{"formula": "CeTh7O16", "sg": "Fmmm, No. 69", "xc": "HSE06", "theoretical band gap Eg [eV]": 3.61}